Relaxed structures from a DFT study of an As vacancy near the interface of pseudomorphic In0.5Ga0.5P on GaAs(001)

They can include metastable forms and reference structures, such as a clean host or a free molecule. Learned potentials proposed many of the starting structures, and made any amorphous part.

A periodic cell (As95Ga152In40P96, charge +3), relaxed in HSE06:
383
Lattice="11.3359 11.3359 0 -11.3359 11.3359 0 0 0 33.8213" pbc="T T T"
Ga 0 0 0.64
Ga -2.835 2.834 0.608
Ga 2.834 2.834 0.608
Ga -5.669 5.668 0.64
Ga -0.001 5.669 0.64
Ga 5.668 5.668 0.641
Ga -8.502 8.502 0.608
Ga -2.835 8.503 0.608
Ga 2.834 8.503 0.608
Ga 8.502 8.502 0.608
Ga -5.668 11.336 0.64
Ga -0.001 11.337 0.641
Ga 5.667 11.337 0.641
Ga -2.834 14.17 0.608
Ga 2.833 14.171 0.609
Ga 0 17.004 0.641
As 1.406 1.438 2.043
As -1.407 4.231 2.043
As -4.263 7.107 2.043
As 1.405 7.107 2.043
As 7.074 7.106 2.044
As -7.074 9.898 2.043
As -1.407 9.899 2.043
As 4.261 9.899 2.044
As -4.262 12.774 2.043
As 1.405 12.776 2.044
As 7.073 12.775 2.044
As -7.074 15.566 2.043
As -1.406 15.566 2.044
As 4.261 15.567 2.043
As 1.406 18.442 2.043
As -1.406 21.234 2.043
Ga -2.835 5.669 3.431
Ga 2.835 5.67 3.43
Ga -8.502 11.336 3.431
Ga -2.834 11.337 3.432
Ga 2.834 11.338 3.432
Ga 8.502 11.337 3.43
Ga -2.833 17.005 3.432
Ga 2.834 17.005 3.433
Ga -0.001 2.834 3.472
Ga -5.668 8.503 3.475
Ga 0 8.504 3.474
Ga 5.668 8.503 3.473
Ga -5.667 14.171 3.474
Ga 0 14.171 3.476
Ga 5.667 14.171 3.474
Ga 0 19.838 3.474
As -4.248 4.262 4.874
As 1.422 4.26 4.872
As -1.424 7.079 4.874
As 4.246 7.079 4.874
As -9.912 9.926 4.874
As -4.246 9.928 4.875
As 1.42 9.93 4.874
As 7.09 9.928 4.874
As -7.089 12.745 4.874
As -1.423 12.746 4.876
As 4.245 12.747 4.875
As 9.914 12.746 4.873
As -4.244 15.595 4.874
As 1.422 15.597 4.875
As -1.421 18.413 4.875
As 4.246 18.415 4.876
Ga 2.834 2.835 6.278
Ga -5.668 5.67 6.288
Ga 0 5.67 6.281
Ga 5.672 5.671 6.282
Ga -8.502 8.503 6.285
Ga -2.835 8.504 6.284
Ga 2.836 8.508 6.278
Ga 8.503 8.504 6.28
Ga -5.667 11.337 6.287
Ga 0 11.338 6.288
Ga 5.668 11.338 6.284
Ga 11.335 11.334 6.282
Ga -2.833 14.172 6.285
Ga 2.833 14.173 6.284
Ga 8.498 14.17 6.278
Ga 0.001 17.005 6.287
As -1.421 4.253 7.703
As -4.253 7.091 7.711
As 1.415 7.093 7.703
As 7.087 7.088 7.708
As -7.081 9.918 7.712
As -1.42 9.921 7.711
As 4.251 9.921 7.708
As -9.917 12.752 7.703
As -4.25 12.753 7.711
As 1.414 12.759 7.709
As 7.083 12.757 7.708
As -7.08 15.585 7.703
As -1.414 15.585 7.71
As 4.25 15.589 7.71
As 1.419 18.423 7.71
As -1.415 21.254 7.708
Ga -0.011 2.825 9.097
Ga -2.836 5.67 9.114
Ga 2.846 5.682 9.097
Ga -5.669 8.503 9.126
Ga 0 8.507 9.114
Ga 5.675 8.511 9.11
Ga -8.502 11.336 9.114
Ga -2.834 11.338 9.126
Ga 2.839 11.347 9.113
Ga 8.497 11.333 9.111
Ga -5.665 14.172 9.114
Ga 0.001 14.173 9.124
Ga 5.661 14.168 9.115
Ga -2.825 17.01 9.114
Ga 2.833 17.005 9.123
Ga -0.003 19.833 9.115
As -1.418 1.419 10.541
As 1.417 4.252 10.51
As -7.085 7.088 10.55
As -1.423 7.096 10.544
As 4.255 7.092 10.54
As -9.909 9.908 10.539
As 1.406 9.935 10.536
As 7.086 9.92 10.546
As -7.078 12.751 10.545
As 4.25 12.76 10.549
As -4.237 15.578 10.537
As 1.416 15.587 10.547
As 7.072 15.598 10.538
As -1.412 18.422 10.548
As -4.252 9.919 10.553
As -1.418 12.757 10.55
Ga 2.824 2.848 11.908
Ga 0.011 5.661 11.903
Ga 2.855 8.547 11.924
Ga 5.67 11.341 11.948
Ga 8.466 14.155 11.928
Ga -5.627 17.026 11.922
Ga -0.016 22.64 11.926
Ga -2.837 8.506 11.969
Ga 8.506 8.505 11.951
Ga -5.667 11.336 11.965
Ga 0.001 11.349 11.964
Ga -2.825 14.174 11.968
Ga 2.831 14.175 11.961
Ga 0.003 17.002 11.958
Ga 5.656 17.003 11.964
Ga 2.83 19.829 11.968
As -1.453 4.307 13.361
As -4.254 7.082 13.387
As 1.38 7.118 13.353
As -7.088 9.924 13.388
As -1.427 9.935 13.388
As 4.249 9.939 13.39
As 9.917 9.922 13.39
As -9.87 12.719 13.364
As -4.243 12.743 13.389
As 7.085 12.749 13.391
As 1.42 12.754 13.388
As -7.055 15.558 13.357
As -1.414 15.595 13.389
As 4.238 15.598 13.389
As -4.235 18.416 13.389
As 1.423 18.406 13.389
Ga -0.302 2.539 14.483
Ga 3.153 5.995 14.506
Ga -2.895 5.658 14.844
Ga -5.68 8.493 14.794
Ga 5.706 8.54 14.767
Ga 0.01 8.561 14.802
Ga -8.515 11.279 14.847
Ga -2.828 11.346 14.838
Ga 8.481 11.315 14.81
Ga 2.84 11.361 14.819
Ga -5.614 14.183 14.805
Ga 0.004 14.176 14.792
Ga 5.646 14.165 14.778
Ga -2.811 17.012 14.819
Ga 2.828 16.999 14.834
Ga -0.006 19.817 14.779
As -7.08 7.102 16.233
As -1.441 7.139 16.19
As -4.267 9.899 16.219
As 1.406 9.936 16.232
As 7.081 9.906 16.25
As -7.053 12.749 16.197
As -1.403 12.779 16.232
As 4.257 12.78 16.235
As -4.225 15.566 16.233
As 1.405 15.566 16.234
As 7.037 15.567 16.234
As -1.401 18.438 16.236
As 1.407 21.197 16.235
As -1.423 1.421 16.277
As 4.3 7.143 16.272
Ga 5.659 11.348 17.637
Ga -5.616 16.986 17.629
Ga 0.004 16.998 17.642
Ga 0.018 22.62 17.633
Ga -2.871 8.531 17.699
Ga 2.819 8.558 17.66
Ga -5.646 11.306 17.667
Ga -0.008 11.357 17.653
Ga -2.813 14.164 17.687
Ga 2.827 14.176 17.674
Ga 8.446 14.185 17.664
Ga 5.645 17.01 17.656
Ga -2.823 19.83 17.671
Ga 2.84 19.815 17.69
Ga -0.296 5.975 17.936
Ga -8.197 13.875 17.98
P -1.501 4.306 19.006
P 4.197 4.356 18.979
P -4.202 7 18.974
P 1.503 7 18.973
P -7.143 9.994 18.976
P -1.475 10.005 18.968
P 4.196 10.005 18.971
P 9.864 10.001 18.972
P -9.886 12.639 19.01
P -4.191 12.668 18.97
P 1.472 12.675 18.972
P 7.137 12.671 18.972
P -1.469 15.671 18.972
P 4.187 15.669 18.974
P -4.194 18.338 18.971
P 1.471 18.331 18.974
In 0.008 2.84 20.437
In -5.671 8.498 20.404
In -0.014 8.531 20.415
In 5.669 8.504 20.384
Ga -2.834 11.335 20.428
Ga 2.831 11.345 20.413
Ga 8.5 11.335 20.413
In -5.635 14.152 20.423
In 0.002 14.173 20.39
In 5.655 14.171 20.386
Ga -2.826 17.003 20.413
Ga 2.83 17 20.422
In 0 19.827 20.386
Ga 2.82 5.649 20.472
Ga -2.877 5.685 20.46
Ga -8.481 11.291 20.466
P -4.14 4.223 21.822
P 1.539 4.229 21.846
P -1.543 7.102 21.817
P 4.126 7.104 21.807
P -9.805 9.885 21.826
P -4.125 9.9 21.812
P 1.551 9.904 21.812
P 7.21 9.902 21.803
P -7.209 12.768 21.82
P -1.542 12.772 21.808
P 4.123 12.768 21.809
P 9.787 12.766 21.812
P -4.12 15.581 21.817
P 1.541 15.568 21.813
P -1.545 18.438 21.808
P 4.121 18.435 21.813
In -0.011 5.676 23.245
In 5.666 5.669 23.227
Ga 8.5 8.501 23.247
In -5.662 11.328 23.232
In -0.004 11.338 23.221
In 5.667 11.335 23.215
In 11.332 11.333 23.228
Ga 2.832 14.169 23.25
In -0.001 17.002 23.216
In 5.658 17.005 23.23
Ga -2.838 8.507 23.262
Ga 2.833 8.499 23.257
Ga -8.493 14.158 23.279
Ga -2.831 14.165 23.255
Ga 8.499 14.168 23.259
Ga 2.836 19.827 23.263
P -4.139 7.079 24.644
P 1.531 7.082 24.65
P -7.199 9.92 24.646
P -1.528 9.923 24.645
P 4.139 9.922 24.64
P 9.801 9.92 24.643
P -4.137 12.749 24.646
P 1.53 12.746 24.64
P 7.195 12.744 24.642
P -1.531 15.591 24.64
P 4.134 15.586 24.646
P -4.139 18.419 24.641
P 1.525 18.412 24.646
P -1.535 4.251 24.65
P 4.141 4.255 24.65
P -9.81 12.743 24.651
In -0.001 2.832 26.076
Ga -2.838 5.668 26.072
Ga 2.833 5.667 26.074
In -5.668 8.5 26.072
In -0.002 8.505 26.075
In 5.667 8.502 26.069
Ga -8.501 11.33 26.073
Ga -2.833 11.336 26.07
Ga 2.833 11.334 26.065
Ga 8.499 11.334 26.067
In -5.665 14.168 26.075
In -0.001 14.168 26.064
In 5.667 14.168 26.068
Ga -2.835 17.003 26.065
Ga 2.831 17 26.068
In -0.002 19.836 26.068
P -4.141 4.255 27.476
P 1.528 4.257 27.478
P -1.53 7.077 27.476
P 4.139 7.079 27.476
P -9.809 9.923 27.476
P -4.139 9.925 27.475
P 1.531 9.926 27.476
P 7.196 9.925 27.475
P -7.198 12.745 27.476
P -1.529 12.747 27.475
P 4.137 12.744 27.473
P 9.804 12.744 27.476
P -4.138 15.595 27.476
P 1.527 15.59 27.474
P -1.532 18.413 27.473
P 4.137 18.412 27.474
Ga 2.834 2.833 28.88
In -0.001 5.668 28.918
In 5.668 5.668 28.916
Ga -2.835 8.502 28.879
Ga 2.834 8.502 28.879
Ga 8.501 8.501 28.878
In -5.668 11.335 28.916
In 0 11.337 28.915
In 5.666 11.336 28.915
In 11.335 11.334 28.916
Ga -2.833 14.17 28.878
Ga 2.833 14.168 28.877
Ga 8.5 14.169 28.879
In -0.002 17.003 28.913
In 5.666 17.003 28.915
Ga 2.833 19.836 28.878
P -1.544 4.23 30.306
P 4.125 4.231 30.306
P -4.127 7.104 30.305
P 1.542 7.105 30.306
P -7.212 9.898 30.304
P -1.542 9.9 30.305
P 4.125 9.899 30.306
P 9.792 9.898 30.305
P -9.795 12.772 30.305
P -4.126 12.773 30.305
P 1.542 12.772 30.305
P 7.209 12.772 30.305
P -1.543 15.567 30.305
P 4.124 15.566 30.304
P -4.126 18.441 30.306
P 1.541 18.439 30.304
In -0.001 2.834 31.736
Ga -2.835 5.668 31.703
Ga 2.834 5.668 31.703
In -5.668 8.502 31.735
In 0 8.503 31.736
In 5.668 8.502 31.737
Ga -8.502 11.335 31.703
Ga -2.834 11.336 31.702
Ga 2.833 11.336 31.703
Ga 8.501 11.336 31.703
In -5.668 14.17 31.736
In 0 14.17 31.736
In 5.667 14.17 31.736
Ga -2.834 17.004 31.703
Ga 2.833 17.003 31.702
In -0.001 19.837 31.735
P -4.195 4.335 33.138
P 1.473 4.335 33.138
P -1.474 7.001 33.138
P 4.194 7.001 33.139
P -9.863 10.002 33.138
P -4.195 10.003 33.138
P 1.473 10.004 33.139
P 7.141 10.003 33.139
P -7.142 12.669 33.138
P -1.474 12.669 33.138
P 4.193 12.67 33.139
P 9.861 12.669 33.138
P -4.195 15.671 33.138
P 1.473 15.671 33.138
P -1.474 18.337 33.139
P 4.193 18.337 33.137

A periodic cell (As95Ga152In40P96, charge +2, net moment 1 μB), relaxed in HSE06:
383
Lattice="11.3359 11.3359 0 -11.3359 11.3359 0 0 0 33.8213" pbc="T T T"
Ga -0.001 0 0.641
Ga -2.835 2.834 0.609
Ga 2.834 2.834 0.609
Ga -5.669 5.668 0.642
Ga -0.001 5.669 0.641
Ga 5.668 5.669 0.642
Ga -8.502 8.502 0.609
Ga -2.835 8.503 0.61
Ga 2.834 8.503 0.61
Ga 8.502 8.502 0.609
Ga -5.668 11.336 0.642
Ga 0 11.337 0.643
Ga 5.667 11.337 0.642
Ga -2.834 14.171 0.61
Ga 2.833 14.171 0.61
Ga 0 17.004 0.642
As 1.406 1.438 2.044
As -1.407 4.231 2.044
As -4.263 7.107 2.045
As 1.405 7.107 2.045
As 7.074 7.107 2.045
As -7.074 9.898 2.045
As -1.407 9.899 2.045
As 4.262 9.899 2.046
As -4.262 12.775 2.045
As 1.406 12.776 2.047
As 7.073 12.775 2.045
As -7.074 15.566 2.045
As -1.406 15.567 2.046
As 4.261 15.567 2.046
As 1.406 18.442 2.046
As -1.406 21.234 2.045
Ga -2.834 5.669 3.436
Ga 2.834 5.67 3.435
Ga -8.502 11.337 3.436
Ga -2.834 11.338 3.438
Ga 2.834 11.338 3.437
Ga 8.502 11.337 3.436
Ga -2.833 17.006 3.437
Ga 2.834 17.005 3.438
Ga 0 2.835 3.477
Ga -5.668 8.503 3.479
Ga 0 8.504 3.478
Ga 5.669 8.504 3.478
Ga -5.668 14.171 3.478
Ga 0.001 14.172 3.482
Ga 5.668 14.172 3.479
Ga 0 19.839 3.479
As -4.247 4.261 4.878
As 1.422 4.261 4.877
As -1.423 7.079 4.878
As 4.246 7.079 4.878
As -9.913 9.928 4.878
As -4.246 9.928 4.88
As 1.421 9.93 4.878
As 7.091 9.929 4.879
As -7.089 12.746 4.878
As -1.422 12.747 4.88
As 4.246 12.748 4.88
As 9.914 12.747 4.878
As -4.245 15.596 4.878
As 1.423 15.598 4.883
As -1.421 18.415 4.88
As 4.246 18.415 4.88
Ga 0 0.001 6.291
Ga -2.835 2.835 6.287
Ga 2.834 2.836 6.286
Ga -5.668 5.669 6.295
Ga 0 5.67 6.29
Ga 5.671 5.671 6.291
Ga -8.502 8.504 6.292
Ga -2.834 8.504 6.291
Ga 2.836 8.506 6.287
Ga 8.504 8.505 6.29
Ga -5.668 11.338 6.294
Ga 0.001 11.339 6.295
Ga 5.67 11.339 6.294
Ga -2.834 14.173 6.292
Ga 2.836 14.173 6.294
Ga 0.001 17.008 6.298
As 1.418 1.419 7.712
As -1.418 4.253 7.711
As -4.253 7.09 7.716
As 1.416 7.091 7.71
As 7.086 7.089 7.714
As -7.083 9.919 7.716
As -1.418 9.921 7.715
As 4.252 9.921 7.714
As 9.922 9.921 7.716
As -4.251 12.756 7.716
As 1.416 12.758 7.716
As 7.086 12.759 7.716
As -7.082 15.587 7.711
As -1.416 15.587 7.717
As 4.255 15.588 7.719
As 1.417 18.428 7.72
Ga -0.004 2.832 9.116
Ga -2.836 5.669 9.125
Ga 2.839 5.676 9.114
Ga -5.669 8.503 9.131
Ga 0.001 8.506 9.123
Ga 5.674 8.51 9.123
Ga -8.503 11.336 9.126
Ga -2.834 11.339 9.131
Ga 2.839 11.344 9.126
Ga 8.502 11.338 9.126
Ga -5.667 14.173 9.124
Ga 0.001 14.173 9.131
Ga 5.672 14.172 9.132
Ga -2.829 17.011 9.127
Ga 2.834 17.006 9.13
Ga 0 19.844 9.133
As 1.417 4.253 10.534
As -1.421 7.094 10.548
As 4.253 7.09 10.547
As 1.411 9.929 10.547
As -7.08 12.753 10.55
As -4.245 15.582 10.549
As -1.413 1.424 10.553
As -4.247 4.256 10.559
As -7.085 7.089 10.554
As -9.915 9.925 10.56
As -4.252 9.92 10.555
As 7.087 9.922 10.553
As -1.417 12.757 10.553
As 4.253 12.76 10.555
As 1.417 15.588 10.553
As -1.413 18.426 10.555
Ga 2.824 2.833 11.938
Ga -0.004 5.661 11.932
Ga 2.853 8.532 11.945
Ga -5.644 17.024 11.945
Ga -2.837 8.504 11.971
Ga 8.507 8.509 11.964
Ga -5.669 11.335 11.968
Ga 0.001 11.346 11.968
Ga 5.674 11.343 11.961
Ga 11.326 11.338 11.966
Ga -2.828 14.174 11.973
Ga 2.833 14.175 11.969
Ga 8.5 14.162 11.967
Ga 0.003 17.005 11.966
Ga 5.661 17.004 11.967
Ga 2.831 19.834 11.971
As -1.418 4.288 13.397
As -4.253 7.082 13.389
As 1.384 7.107 13.364
As -7.088 9.924 13.39
As -1.427 9.934 13.389
As 4.249 9.937 13.393
As 9.919 9.929 13.398
As -4.244 12.743 13.39
As -9.89 12.756 13.402
As 1.421 12.752 13.391
As 7.091 12.752 13.398
As -7.068 15.562 13.37
As -1.417 15.595 13.391
As 4.242 15.598 13.393
As -4.237 18.417 13.393
As 1.423 18.411 13.393
Ga 3.029 5.873 14.614
Ga -0.07 2.775 14.729
Ga -2.872 5.66 14.829
Ga -5.677 8.496 14.794
Ga 0.005 8.545 14.797
Ga 5.691 8.526 14.773
Ga -8.514 11.302 14.831
Ga -2.831 11.343 14.837
Ga 8.503 11.338 14.82
Ga 2.839 11.354 14.825
Ga -5.63 14.179 14.8
Ga 0.003 14.175 14.792
Ga 5.656 14.17 14.787
Ga -2.817 17.01 14.825
Ga 2.83 17.002 14.834
Ga -0.001 19.828 14.787
As -7.078 7.103 16.233
As -1.43 7.125 16.192
As -4.265 9.897 16.222
As 1.406 9.923 16.23
As 7.082 9.907 16.24
As -7.061 12.755 16.196
As -1.404 12.777 16.23
As 4.259 12.779 16.234
As -4.237 15.566 16.231
As 1.406 15.566 16.233
As 7.057 15.566 16.233
As -1.402 18.441 16.234
As 1.406 21.216 16.234
As -1.399 1.446 16.26
As 4.279 7.123 16.259
Ga 5.661 11.34 17.634
Ga -0.005 11.35 17.645
Ga -5.636 16.989 17.627
Ga 0.003 17 17.639
Ga 5.654 17.005 17.644
Ga 0 22.64 17.63
Ga -2.855 8.516 17.688
Ga 2.822 8.536 17.66
Ga -5.656 11.317 17.657
Ga -2.819 14.165 17.678
Ga 2.829 14.173 17.671
Ga 8.468 14.168 17.663
Ga -2.831 19.832 17.666
Ga 2.835 19.824 17.678
Ga -0.187 5.841 17.8
Ga -8.316 13.969 17.857
P -1.489 4.306 18.984
P 4.183 4.348 18.959
P -4.198 6.999 18.966
P 1.493 6.986 18.954
P -7.144 9.997 18.969
P -1.474 10.002 18.962
P 4.193 10.001 18.965
P 9.86 9.998 18.968
P -9.887 12.649 18.989
P -4.193 12.668 18.964
P 1.472 12.672 18.967
P 7.135 12.667 18.968
P -1.471 15.67 18.968
P 4.19 15.669 18.968
P -4.198 18.336 18.965
P 1.472 18.333 18.968
In 0.002 2.835 20.413
Ga -2.858 5.68 20.433
Ga 2.82 5.651 20.442
In -5.67 8.498 20.388
In -0.013 8.509 20.386
In 5.666 8.501 20.377
Ga -8.487 11.308 20.439
Ga -2.835 11.333 20.416
Ga 2.83 11.339 20.406
Ga 8.498 11.332 20.406
In -5.657 14.154 20.393
In 0.001 14.171 20.381
In 5.658 14.169 20.378
Ga -2.832 17.001 20.406
Ga 2.831 17.001 20.412
In -0.002 19.829 20.378
P -4.132 4.225 21.808
P 1.538 4.227 21.827
P -1.542 7.099 21.807
P 4.122 7.099 21.798
P -9.802 9.891 21.811
P -4.126 9.898 21.805
P 1.545 9.894 21.797
P 7.207 9.898 21.8
P -7.212 12.769 21.811
P -1.543 12.77 21.801
P 4.122 12.766 21.803
P 9.787 12.765 21.806
P -4.13 15.573 21.802
P 1.541 15.567 21.805
P -1.547 18.436 21.802
P 4.123 18.436 21.805
In -0.008 5.67 23.228
In 5.664 5.666 23.213
Ga -2.837 8.503 23.248
Ga 2.83 8.497 23.244
Ga 8.499 8.499 23.24
In -5.665 11.33 23.218
In -0.003 11.332 23.206
In 5.665 11.333 23.207
In 11.332 11.332 23.216
Ga -2.837 14.164 23.241
Ga 2.831 14.167 23.241
Ga 8.499 14.167 23.248
In -0.003 17.001 23.207
In 5.663 17.003 23.214
Ga 2.835 19.831 23.248
Ga -8.498 14.161 23.262
P -1.534 4.251 24.642
P 4.139 4.254 24.643
P -4.139 7.077 24.637
P 1.529 7.08 24.642
P -7.2 9.921 24.639
P -1.529 9.922 24.637
P 4.136 9.919 24.633
P 9.802 9.919 24.637
P -9.81 12.743 24.643
P -4.139 12.747 24.639
P 1.527 12.743 24.632
P 7.194 12.744 24.636
P -1.534 15.59 24.632
P 4.136 15.587 24.637
P -4.142 18.415 24.635
P 1.526 18.412 24.637
In -0.002 2.832 26.066
Ga -2.838 5.667 26.063
Ga 2.832 5.666 26.065
In -5.669 8.499 26.061
In -0.002 8.502 26.064
In 5.665 8.5 26.06
Ga -8.503 11.331 26.064
Ga -2.834 11.334 26.06
Ga 2.831 11.333 26.056
Ga 8.499 11.333 26.059
In -5.667 14.167 26.065
In -0.003 14.166 26.054
In 5.666 14.168 26.06
Ga -2.837 17.001 26.056
Ga 2.832 17.001 26.058
In -0.002 19.835 26.06
P -4.141 4.255 27.471
P 1.528 4.256 27.473
P -1.531 7.077 27.471
P 4.138 7.078 27.472
P -9.809 9.922 27.471
P -4.139 9.923 27.47
P 1.529 9.925 27.471
P 7.195 9.923 27.47
P -7.199 12.745 27.472
P -1.53 12.746 27.469
P 4.136 12.743 27.468
P 9.803 12.744 27.471
P -4.139 15.593 27.471
P 1.526 15.589 27.466
P -1.533 18.412 27.468
P 4.136 18.412 27.469
Ga 2.833 2.832 28.875
In -0.002 5.668 28.912
In 5.667 5.667 28.91
Ga -2.835 8.501 28.874
Ga 2.833 8.501 28.874
Ga 8.5 8.5 28.872
In -5.668 11.334 28.91
In -0.001 11.336 28.909
In 5.666 11.335 28.908
In 11.334 11.334 28.91
Ga -2.834 14.169 28.873
Ga 2.832 14.168 28.87
Ga 8.5 14.168 28.874
In -0.002 17.002 28.906
In 5.666 17.003 28.909
Ga 2.833 19.835 28.873
P -1.544 4.23 30.303
P 4.125 4.231 30.303
P -4.127 7.103 30.302
P 1.541 7.104 30.303
P -7.212 9.898 30.302
P -1.543 9.899 30.302
P 4.124 9.899 30.303
P 9.791 9.898 30.302
P -9.795 12.771 30.303
P -4.126 12.772 30.302
P 1.541 12.772 30.302
P 7.208 12.771 30.302
P -1.543 15.567 30.302
P 4.123 15.566 30.301
P -4.127 18.44 30.303
P 1.54 18.438 30.3
In -0.001 2.834 31.734
Ga -2.835 5.668 31.701
Ga 2.833 5.668 31.701
In -5.669 8.501 31.734
In -0.001 8.503 31.734
In 5.667 8.502 31.734
Ga -8.503 11.335 31.701
Ga -2.834 11.336 31.701
Ga 2.833 11.336 31.701
Ga 8.501 11.335 31.7
In -5.668 14.17 31.734
In 0 14.17 31.733
In 5.666 14.17 31.733
Ga -2.834 17.004 31.701
Ga 2.833 17.003 31.7
In -0.001 19.837 31.732
P -4.196 4.335 33.137
P 1.473 4.335 33.138
P -1.475 7.002 33.138
P 4.194 7.002 33.138
P -9.863 10.002 33.137
P -4.195 10.003 33.137
P 1.473 10.004 33.138
P 7.141 10.003 33.138
P -7.142 12.669 33.137
P -1.474 12.67 33.138
P 4.193 12.67 33.138
P 9.861 12.669 33.137
P -4.194 15.671 33.138
P 1.473 15.671 33.138
P -1.474 18.337 33.138
P 4.193 18.337 33.137
